First-principles data

Q: What does r2SCAN with a full core hole give for an O atom (neighbours Zn at 1.84 Å (which has 4 O), Ga at 1.91 Å (5 O), In at 2.15 Å (6 O)) in amorphous InGaZnO4 (defect-free, quenched sample 1, 1 eV broadening, energy scale calibrated to ZnO's measured peak) (remark: not checked against measurements; a learned potential made the glass)?
A: The maximum cross-section σ_max of the 1st of 4 O K-edge absorption peaks is 0.83 Mb, the X-ray absorption cross-section σ at the 2nd of 4 O K-edge peaks is 0.79 Mb, the O K-edge absorption cross section at the 3rd of 4 peaks is 0.74 Mb and the O K-edge NEXAFS peak height (absolute cross section, 4th of 4 peaks) is 0.80 Mb.